Simulation summary

CsDyCdTe3 (No. 63), temp. 300 K by r2SCAN+rVV10 → κL 1.1 W/(m·K), lattice contribution to thermal conductivity in the isotopically pure limit 1.1 W/(m·K), κ_lat (grain size 100 nm) 0.85 W/(m·K), lattice heat diffusivity 0.95 mm²/s, ρc_v 1.11 MJ/(m³ K), heat-capacity-weighted mean anharmonic linewidth relative to frequency (%) 2.1
Ca3AsN (No. 62), valence-band holes by r2SCAN + spin-orbit coupling → (PF/τ)_max (300 K, abs(S) ≥ 100 μV/K) 5.8 ×10¹⁰ W/(m K² s)
FeSeS (Pmn21), at 300 K by r²SCAN → median mean free path Λ of thermal energy carriers 62 nm, median group velocity vg of the heat carriers 3.6 km/s, median phonon scattering time for heat-carrying modes 16 ps
Ba2Ge5Si3O18 (No. 174) by r²SCAN → wavenumber of the most intense infrared band 837 cm-1, infrared intensity IIR of the strongest IR-active phonon 3348 km/mol, total infrared absorption intensity 19664 km/mol, largest ωLO among the polar modes 1132 cm-1
SrBi4S7 (No. 8) by r2SCAN+rVV10 → V/N 26 Å3/atom
KPrS2 (No. 166), temp. 600 K by r2SCAN+rVV10 → phonon frequency below which 50% of the heat is carried for a grain size of 100 nm 72 cm-1, phonon frequency below which 90% of the heat is carried for a grain size of 100 nm 128 cm-1
BaY2S4 (No. 63), temp. 300 K by r2SCAN+rVV10 → phonon frequency below which 50% of the heat is carried for a grain size of 100 nm 66 cm-1, phonon frequency below which 90% of the heat is carried for a grain size of 100 nm 168 cm-1
Pb3O(BO3)F (No. 57) by r2SCAN+rVV10 (remark: without LO-TO splitting) → highest Γ-point phonon frequency 1277 cm-1
HgBr2 (No. 164), conduction electrons by r2SCAN + spin-orbit coupling → peak thermoelectric power factor per relaxation time at 300 K 2.1 ×10¹⁰ W/(m K² s), peak thermoelectric power factor per relaxation time at 600 K 14 ×10¹⁰ W/(m K² s), peak thermoelectric power factor per relaxation time at 900 K 35 ×10¹⁰ W/(m K² s)
SeS2 (No. 5), valence-band holes by HSE06 + spin-orbit coupling → Seebeck coefficient (1e+18 cm⁻³ doping, 600 K) 630 μV K⁻¹, Seebeck coefficient (1e+19 cm⁻³ doping, 600 K) 432 μV K⁻¹, Seebeck coefficient (1e+20 cm⁻³ doping, 600 K) 240 μV K⁻¹, Seebeck coefficient (1e+21 cm⁻³ doping, 600 K) 93 μV K⁻¹
Mg2Al2Se4S (No. 164), temp. 300 K by r2SCAN+rVV10 → frequency ω at which the normalized cumulative κL reaches 50% 68 cm-1, frequency ω at which the normalized cumulative κL reaches 90% 127 cm-1
Ho3Cu3Sb4 (I-43d) by r²SCAN (remark: without LO-TO splitting) → highest Γ-point phonon frequency 211 cm-1